Formula & Functional & Volume added per dissolved atom [Å³] \\
\hline
Nb impurity in Al at T = 600 K & r²SCAN & 2.50 \\